Calculated properties

Cl substituting for Mo at the coincidence interface of tetragonal MoSi2(110) with bcc Ta(110), areal solute density 1/1.06 nm⁻², commensurate 3:7 surface cells, θ = 24.7°, ε(Ta) = 1.4%, -3.1% | r²SCAN (remark: not checked against measurements; an idealized interface, with no sites tried inside the Ta; a lower, rearranged form isn't counted) | segregation energy at the most stable site, relative to a substitutional site in bulk MoSi₂ (negative = favorable segregation): -2.94 eV
bare (100) face of TiN, pivalic acid adsorbed, A = 1.16 nm² per cell | rev-vdW-DF2//r²SCAN+rVV10 (remark: not checked against measurements) | ΔE_ads for the molecularly adsorbed state (negative = stable): -1.13 eV
Ta monomer on bare TaC(100), no chemical reaction with the support | GGA-PBEsol (remark: the same calculation in r2SCAN+rVV10 missed its lab check) | E_b = E_slab + E_atom − E_slab+atom: 5.78 eV
amorphous ZrO₂ film with TiN(001) top and bottom electrodes and 5.2 × 10¹⁴ cm⁻² of extra oxygen, O atom (bonded to 3 Zr at 2.08 to 2.22 Å; 4.0 Å into the amorphous ZrO2 from the electrode's outer plane) in a stack | r²SCAN (remark: one small model of the interface) | Bader charge on O in the ground state: -1.32 e | electron gain on the core-hole atom in bands within about 1 eV of the Fermi level: 0.00
gaseous trimethoxy(methyl)silane (SiMe(OMe)3), C atom (bonded to 3 H and O; one of 3 alike), isolated molecule | r²SCAN+rVV10 | smallest bond length d(C–H): 1.09 angstrom | max. C-H bond distance: 1.10 angstrom | interatomic distance between bonded C and O atoms: 1.42 angstrom
a shorted capacitor of polar (Pca21) Hf0.5Zr0.5O2 (111) between Ru(0001) electrodes, 6 cation planes thick, ordered alloy, hcp Ru strained to fit the film, abrupt single-domain model, polarization counted from cubic fluorite, with 1/2 N added for each outermost cation at its top interface, polarized away from the top interface | LDA on r²SCAN+rVV10 geometries (remark: the same calculation in HSE06 missed its lab check) | E_C − E_F at the interface that the polarisation points away from: 1.77 eV | electron SBH at the interface on the head side of the polarization vector: 1.69 eV | hole injection barrier at the electrode from which the polarization points away: 2.19 eV | Φ_p (P pointing toward the interface): 2.27 eV
product complex of the gas-phase reaction Si(CH3)3(OCH3) + Si(OH)(OSiH3)3 → Si(CH3)3(OSi(OSiH3)3) + CH3OH, singlet; second reactant: a molecular model of a lone silanol; surface modeled: silica | ωB97X-D3(BJ) | d(H–O) for the bond formed by the reaction: 0.97 angstrom | MBO(H–O) for the bond formed during the reaction: 0.94
gas-phase unimolecular decomposition of the Ga(O)H cation to GaO + H⁺ | ωB97M-V//ωB97X-D3(BJ) (remark: not checked against measurements) | D(0 K): 6.66 eV